Simulation summary

Rb₂VSe₃ (C2/m, #12), gap: HSE06, wavelength: 589, thickness: 500; r2SCAN+rVV10 with independent particles and HSE06's gap, at long wavelengths; index of refraction n(λ → ∞) at the independent-particle level: 2.13; long-wavelength birefringence in the independent-particle approximation: 0.265